Computed values

Q: What does HSE give for the neutral Sn_i defect in Sn3ZnMgO8 (space group Cm, #8) (26-atom cell, from the pure elements)?
A: The energy of formation is 4.31 eV.

Q: What does r²SCAN give for the neutral V_Ti defect (next to 12 Ti) in ZnTi4 (space group I4/mmm, #139) (25-atom cell, Ti-rich)?
A: The energy of formation is 2.39 eV.

Q: What does r²SCAN give for the neutral Ti_Ga defect in GaTi2C (space group R-3m, #166) (28-atom cell, from the pure elements)?
A: The energy of formation is 1.60 eV.

Q: What does GAM give for a neutral Br vacancy in CsNiBr3 (space group P63/mmc) (30-atom cell, from the pure elements) (remark: doubtful: it includes the strain energy of another functional's geometry)?
A: The energy of formation is 1.09 eV.